r2SCAN run on WTiN (space group P31m), +1.2% (0001) biaxial strain finished: electronic density of states near the Fermi level (within about 0.2 eV) = 0.414 states/eV per atom